At the GGA-PBE level, a beta-manganese monoboride(001) slab (8.1 Å film) shows a net magnetic moment μ of 0.78 μB/atom.

According to GGA-PBE, BaSrCu₄B₄O₁₂ (I422) (remark: not the ground state; doubtful) has a net magnetic moment μ of 0.18 μB/atom.

According to GGA-PBEsol, Li₂Ga₂TaVS₈ (C2/m) has a net magnetic moment μ of 0.14 μB/atom.

According to PBE+D3(BJ), HfVSe4 (C2/m) has a net magnetic moment μ of 0.19 μB/atom.

According to LDA, the (110) surface of Heusler TiFe2Sn (Fm-3m) (6.3 Å film) has a net magnetic moment μ of 0.36 μB/atom.

According to GGA-PBEsol, the (11-20) surface of CoPdNi (P3m1) (3.9 Å film) has a net magnetic moment μ of 1.03 μB/atom.

According to r2SCAN+rVV10, Co₂Ni₂Cu (R-3m) has a net magnetic moment μ of 1.01 μB/atom.

At the r²SCAN level, a thin (100)-oriented layer of iron carbide (about 8 Å thick, with Os for the outermost Fe) shows a net magnetic moment μ of 1.55 μB/atom.